## Si₃H₈* → SiH₃SiHSiH₃* + H* on Ni-precovered, Si-terminated NiSi₂(111) (15.6 Ni/nm²), simulation cell of 1.15 nm² in the surface plane
optB88-vdW//rev-vdW-DF2 results
remark: the same calculation in rev-vdW-DF2 missed its lab check on clean surfaces' barriers; an adsorbate has partly split; it may split as it lands; the barrier may be far too high, as the path may not begin at the reactant's lowest pose; the top lies below the separated reactants or products
activation barrier from the adsorbed reactant: 0.41 eV

## MgSiO₃ glass, reaction Si-O + HBr → Si-Br + H-O of one molecule with one Si-O bond, attack on Si with 4 O ligands, at one bond of length 1.64 Å selected for a low TS, leaving O attached to 1 Si and 2 Mg at 116° and 134° relative to the bond
rev-vdW-DF2 on r2SCAN+rVV10 geometries results
remark: barely checked against measurements; a learned potential made the glass; other bonds change too; probably about 0.2 eV too low, to judge by coupled cluster on molecules; the search is unsure in glasses with a metal; the highest of 2 saddles; includes the molecule's move from another atom, where it may react more easily; next to no barrier is left with zero-point energy; a higher saddle may lie on the way
activation barrier (from the molecule's lowest state beside the bond): 0.04 eV

## reaction Al(N(CH3)2)Cl* → AlCl* + N(CH3)2* on Al/Cu-terminated θ-CuAl2(101)
r2SCAN+rVV10//rev-vdW-DF2 results
remark: the same calculation in rev-vdW-DF2 missed its lab check
activation barrier from the adsorbed reactant: 0.90 eV

## monoclinic (P21/c) Hf0.25Zr0.75O2 with Al on 12.5% of the cation sites and compensating vacancies on 3.12% of the O sites, stress-free, one quasi-random Zr21Hf7Al4O62 cell
r2SCAN+rVV10 results
mean static permittivity (at fixed strain): 18.9
lowest principal static permittivity (at fixed strain): 15.7
middle principal static permittivity (at fixed strain): 20.3
highest principal static permittivity (at fixed strain): 20.8

## additional lithium atom in the amorphous GeSe matrix, charge state q = +1, lowest-energy site per supercell, averaged over supercells
DFT-r2SCAN results
remark: a learned potential made the glass
Bader charge of Li: 0.90 e
net spin moment: 0.0 μB

## a-In–Ga–Zn–O with cation ratio In:Ga:Zn = 2:1:3, O atom (bonded to 1 In and 3 Zn; 2.87 Å from the defect) at an O vacancy holding two H (charge 0; as two H on metals; the missing O was bonded to 4 In; nearest metals In at 2.2 Å, In at 2.3 Å, In at 2.4 Å, In at 2.8 Å and Zn at 3.0 Å)
HSE06 on r2SCAN geometries results
remark: such values missed their lab check; a learned potential made the glass
quadrupole coupling C_Q of ¹⁷O: -2.75 MHz

## Hf in place of one Si atom 0.6 Å below the Si-terminated hexagonal MoSi2(10-11) surface
RPBE on rescaled rev-vdW-DF2 geometries results
remark: the same calculation in rev-vdW-DF2 missed its lab check on pure metals
substitution energy (Hf taken from solid Hf, Si returned to solid Si): -0.20 eV
segregation energy (from the like site 4.5 Å deep, negative if this site is favored): -1.66 eV

## F on O's site in amorphous In-Ga-Zn oxide (In:Ga:Zn = 1:3:6), at an O site originally bonded to Ga at 1.82 Å, Zn at 1.87 Å, Zn at 1.94 Å
DFT-r2SCAN results
remark: a learned potential made the glass; not checked against measurements; one site in one model
Fermi level, counted upwards from the conduction band minimum, at which the ion takes two electrons and parts into a neutral O vacancy and a distant ion (charge +1): 0.18 eV

## activated complex in the gas-phase protolytic reaction between Sn(CH₃)₃F and HF that yields Sn(CH₃)₂F₂ and CH₄, on the singlet potential energy surface
ωB97X-D3(BJ) results
Sn-C distance (breaking bond): 2.34 Å
Sn-C Mayer bond order (breaking bond): 0.63
H-F distance (breaking bond): 1.22 Å
H-F Mayer bond order (breaking bond): 0.38
Sn-F distance (forming bond): 2.26 Å
Sn-F Mayer bond order (forming bond): 0.36

## O vacancy with 2 N in place of 2 O beside it near the interface of amorphous Al2O3 on ZnO(11-20), 0.5 Å into the a-Al₂O₃ from interface 1
DFT-HSE06 results
remark: one site in one model
net spin moment (charge state +1): 1 μB
largest Hirshfeld spin of one atom, on N (charge state +1): 0.78 μB

## molybdenum vacancy near the interface of amorphous SiO₂ on monolayer MoS₂, 3.1 Å into monolayer MoS₂ from interface 1, site bonded to 6 S
HSE06+D3(BJ) results
remark: one site in one model; a broken-symmetry spin state
net spin moment (charge state 0): 0.00 μB
shortest distance across the vacancy, S-S (charge state 0): 2.02 Å
largest Hirshfeld spin of one atom, on Mo (charge state 0): -0.52 μB

## AbBcBbA BcCaCcB-stacked bilayer WSi₂N₄ with parallel layer orientation, +4% in-plane biaxial strain, sites labeled bottom to top, uppercase for anions and lowercase for cations
rev-vdW-DF2 with spin-orbit coupling results
remark: not checked against measurements
valence band maximum relative to the vacuum above (at Γ): -4.876 eV
share of the valence band maximum on layer 1 from the bottom: 97 %
share of the valence band maximum on layer 2 from the bottom: 3 %
conduction band minimum relative to the vacuum above (at K): -3.917 eV
share of the conduction band minimum on layer 1 from the bottom: 0.00 %
share of the conduction band minimum on layer 2 from the bottom: 100 %

## IrSi (Pnma), Ag migration by the vacancy mechanism, on Ir's site, paired with a vacancy of Ir, axes b < a < c
DFT-r2SCAN results
Bader charge of Ag (at the transition state): -0.15 e
magnetic moment of Ag (at the transition state): 0 μB
relaxation volume (at the transition state): 1.3 Å³
shortest Ag-Si distance (at the transition state): 2.54 Å
shortest Ag-Ir distance (at the transition state): 2.76 Å

## 4H-silicon carbide, manganese-for-carbon substitution, polytype 4H, k site, charge state +1, 2 unpaired e⁻, off-site Mn_i-V_C-like configuration, carrier scattering excluded, N_def = 1E20/cm³
HSE06 (partly with r2SCAN force constants) + T-matrix and Boltzmann transport results
remark: the same calculation in r2SCAN missed its lab check on dopants that give free carriers; leaves out scattering by the defect's spin or reorientation; from a small supercell, whose images affect the defect strongly
mean phonon-defect scattering rate from the mass change alone (2 THz): 0.18 ns⁻¹
mean phonon-defect scattering rate from the mass change alone (3 THz): 1.1 ns⁻¹
mean phonon-defect scattering rate from the mass change alone (4 THz): 4.5 ns⁻¹
mean phonon-defect scattering rate from the mass change alone (6 THz): 57 ns⁻¹
mean phonon-defect scattering rate from the mass change alone (8 THz): 120 ns⁻¹
mean phonon-defect scattering rate from the mass change alone (12 THz): 48 ns⁻¹

## monoclinic hafnium oxide (#14), defect pair of a magnesium-for-hafnium substitution and a titanium-for-hafnium substitution, minimum-energy configuration at every charge state
DFT-HSE06 results
remark: not checked against measurements
change in formation energy at a hydrostatic volume change of -1.5% (charge -2, Fermi level at the valence band top): -42 meV
change in formation energy at a hydrostatic volume change of +1.5% (charge -2, Fermi level at the valence band top): 64 meV
change in formation energy at -2% biaxial strain in the (001) plane (charge -2, Fermi level at the valence band top): -82 meV
change in formation energy at +2% biaxial strain in the (001) plane (charge -2, Fermi level at the valence band top): 64 meV
change in formation energy at -1% strain under uniaxial stress along [100] (charge -2, Fermi level at the valence band top): 58 meV
change in formation energy at +1% strain under uniaxial stress along [100] (charge -2, Fermi level at the valence band top): -55 meV

## amorphous In-Ga oxide (In:Ga = 1:5), O atom (bonded to 1 In and 2 Ga; 2.29 Å from the defect) at interstitial H (charge -1; as a hydroxyl; nearest metals Ga at 2.4 Å, Ga at 2.7 Å, In at 2.7 Å, Ga at 2.8 Å and In at 3.2 Å)
DFT-r2SCAN results
remark: such values missed their lab check; a learned potential made the glass; it may ionize in a larger cell; metals trap two of the electrons, and in HSE06 such forms are almost never as stable as charge +1
quadrupole coupling C_Q of ¹⁷O: 4.63 MHz
field-gradient asymmetry η: 0.51

## a-In–Ga–Zn–O with cation ratio In:Ga:Zn = 1:1:4, Ga atom (bonded to 4 O at 1.84 to 1.90 Å), melt-quench model no. 6, without defects
HSE06 on r2SCAN geometries results
remark: such values missed their lab check; a learned potential made the glass
quadrupole coupling C_Q of ⁷¹Ga: 16.9 MHz

## Zn on Ta's site in amorphous Ru50Ta50, mean over sites
DFT-r2SCAN results
remark: not checked against measurements; a learned potential made the glass; only 2 sites gave a value; sites were chosen for an easy hop of the host's atom
binding energy to a neighbouring Ta vacancy (positive if they attract): 0.03 eV
barrier to hop into a neighbouring Ta vacancy: 0.24 eV

## one HCl molecule on free-standing graphene with a six-atom hole (one ring), dissociated and chemisorbed
r2SCAN+rVV10 results
remark: one such state, which may not be the lowest
largest displacement of an atom of the sheet: 0.09 Å
net spin moment: 0.00 μB
size of the largest atomic moment that opposes the main one (in its PAW sphere): 0.56 μB
size of the largest atomic moment (in its PAW sphere): 0.56 μB

## AlEt3 adsorbed on Si(100)-(2×1), with one F on each dimer atom, coverage 0.85 per nm², reacted: split into AlC4H10F (with F from the surface, on F) and C2H5 (on Si), 1 Al-C bond opened
HSE06-D3//r2SCAN+rVV10 results
remark: not checked against measurements; counts from the monomer, though the vapour can be largely dimers; other products may be lower
reactive adsorption energy from the gas (negative if exothermic): -2.47 eV

## a 5-atom Fe cluster on α-cristobalite SiO2(101) with 4.9 single silanols per nm², lowest flat-lying form
r2SCAN+rVV10 results
remark: may include a change of the surface itself; the flat form may be barely stable, or a saddle; the flat form isn't level
shortest Fe-Fe distance within the cluster: 2.20 Å
shortest distance to a surface O atom: 2.06 Å
net Bader charge on the cluster: 0.59 e
net Hirshfeld spin moment on the cluster: 14.0 μB
adhesion energy against the free cluster frozen in this shape (positive if bound): 0.79 eV

## gas-phase ion-pair formation e⁻ + P(OH)(OiPr)2 → P(OiPr)2⁺ + OH⁻ + e⁻
ωB97M-V//ωB97X-D3(BJ) results
remark: not checked against measurements
thermochemical threshold energy at 0 K: 8.71 eV

## hydroxylated α-Al₂O₃(0001) (15.3 bridging OH/nm²), N atom (in C10H24N3W; bonded to C and W; accepting an H bond from O; one of 2 alike) of the adsorbed product of the step O-H* + W(NtBu)2(NMe2)2 → O-W(NtBu)2(NMe2)* + HNMe2, coverage 0.73 × 10¹⁴ cm⁻²
r2SCAN ΔSCF on r2SCAN+rVV10 geometries results
remark: its lab check passed, but had no case like this; the product may have lower forms
core-level N 1s binding energy (from the vacuum level of the adsorbate-free surface, calibrated to one measured line): 400.46 eV

## the reaction CH3CH(CH3)OH* → CH3CH(CH3)O* + H* on Rh(111) precovered with 1.9 (EtCp) per nm², 1.57 nm² cell
harmonic transition-state theory on r2SCAN+rVV10//rev-vdW-DF2 results
remark: the same calculation in rev-vdW-DF2 missed its lab check on clean surfaces' barriers; any barrier to entering the layer is left out; the slab's lower magnetic state isn't used; may be too fast, as any rise to the separated fragments isn't counted
log10 of the reaction probability per collision from the gas (300 °C, if the layer doesn't block it): -1.4

## a-InGaZnO₄ (6.9 OH/nm²), band of the Ga-O stretch of O bonded to Ga and Mo (mixed with the symmetric Mo-O stretch of O bonded to Ga and Mo; the lower in wavenumber of 2 such; one mode per cell) at the reacting site after the step O-H* + O-MoO2Cl* → (O)2MoO2* + HCl (earlier: MoO2Cl2 binds at O-H and loses Cl as HCl), lateral cell size 1.2 nm²
rev-vdW-DF2 results
remark: not checked against measurements; one small patch, and a learned potential made the glass; the product may have lower forms
infrared intensity (per cell, field normal to the surface): 5.3 km/mol

## H interstitial defect near the Al₂O₃–Al₀.₂₅Ga₀.₇₅N(0001) interface, interface 2: amorphous Al₂O₃ on the (000-1) N-terminated face of Al₀.₂₅Ga₀.₇₅N, site 2.1 Å into the Al₂O₃, bonded to 1 O at q = +1, to 2 Al at q = -1
DFT-r2SCAN results
remark: one site in one model; its depth differs with its charge; the same calculation in HSE06 missed its lab check
effective correlation energy U (charge 0): -2.82 eV

## transition state of carbon in-diffusion at the (111) surface of molybdenum, C areal density 1.9 nm⁻², path endpoints: lowest-energy subsurface sites ≤ 2.15 Å and 2.15–4.3 Å deep
rev-vdW-DF2 results
vibrational frequency of C in the fixed host (lower of two modes across the path): 608 cm⁻¹
vibrational frequency of C in the fixed host (higher of two modes across the path): 696 cm⁻¹

## indium gallium oxide (amorphous, 2 In per 1 Ga), O atom (bonded to 2 In and 1 Ga; 3.37 Å from the defect) at an O vacancy holding one H (charge +1; as H on metal; the missing O was bonded to 4 In; nearest metals In at 2.2 Å, In at 2.2 Å, In at 2.5 Å, In at 2.6 Å and Ga at 3.6 Å)
DFT-r2SCAN results
remark: not checked against measurements; a learned potential made the glass; without the cell's charged background, about 0.2 eV higher per unit of positive charge; with the core hole its sign may differ
initial-state O 1s binding-energy shift (relative to its element's mean in the defect-free film): 0.05 eV
initial-state O 1s binding-energy shift (relative to the same atom without the defect): 0.07 eV

## rearranged form of fluorinated wurtzite ZnO(10-10), with F, after adsorbing 4.5 HF per nm², removal of one surface atom as ZnF2(g), 1.34 nm² cell
HSE06//r2SCAN+rVV10 results
remark: not checked against measurements; a rebuilt layer, which a real surface needn't reach; an upper bound
removal energy (at the easiest site found, with any ligands taken from the surface): 2.41 eV

## indium zinc oxide (amorphous, 1 In per 2 Zn), Zn atom (bonded to 4 O; 2.71 Å from the defect) at an O vacancy holding one H (charge -1; as H on metal; the missing O was bonded to 2 In and 2 Zn; nearest metals Zn at 1.9 Å, In at 2.1 Å, In at 2.3 Å, Zn at 2.7 Å and Zn at 3.2 Å)
DFT-r2SCAN results
remark: not checked against measurements; a learned potential made the glass; it may ionize in a larger cell; metals trap two of the electrons, and in HSE06 such forms are almost never as stable as charge +1; without the cell's charged background, about 0.2 eV higher per unit of positive charge; with the core hole its sign may differ
initial-state Zn 1s binding-energy shift (relative to its element's mean in the defect-free film): 0.06 eV
initial-state Zn 1s binding-energy shift (relative to the same atom without the defect): 0.15 eV

## Si₀.₅Ge₀.₅(100) with each dimer bearing OH at its Si end and H at its Ge end, on alternating sides from dimer to dimer along the row, band of the symmetric Hf-N stretch of N bonded to two C and Hf (mixed with the rock of CH3 bonded to N; symmetric N-C stretch of CH3 bonded to N; one mode per cell) at the reacting site after the step O-H* + Hf(NMe2)4 → O-Hf(NMe2)3* + HNMe2, lateral cell size 1.2 nm²
DFT-PBEsol results
remark: one random arrangement of the alloy; the product may have lower forms
mean length of the stretching bonds: 2.024 Å

## reaction Co(iPr-amd)2(g) + Si2H6(g) → CoSi2(s) + 2 CH3CH(CH3)NCCH2(g) + 2 CH3CN(g) + C2H4(g) + 6 H2(g), iPr-amd: N,N'-diisopropylacetamidinate
ωB97M-V with measured sublimation enthalpies and rev-vdW-DF2's formation energy of the solid results
remark: this method missed its lab check
reaction enthalpy at 298 K: 4.08 eV